Computed values

Crystal; Space group; Method; Resistivity times mean free path along worst axis [×10⁻¹⁶ Ω m²]
tetragonal SnGaPt₆; No. 121; DFT-r2SCAN; 19.8